[r2SCAN meta-GGA] 2H-CdSe (P6₃mc) doped with Al at 6.25% of the Cd sites (1.1×10²¹ Al per cm³), charge-neutral periodic doping, cell fixed to the undoped r2SCAN+rVV10 lattice, dopant site symmetry 3m (remark: not checked against measurements): average Al nearest-neighbor distance = 2.441 Å, shortest nearest-neighbour bond length at the aluminum atom = 2.433 Å, longest first-neighbour distance around the aluminum atom = 2.444 Å, off-site displacement of the aluminum atom = 0.00 Å, mean bond distance between the atom to be replaced and its first neighbours in the perfect host crystal = 2.642 Å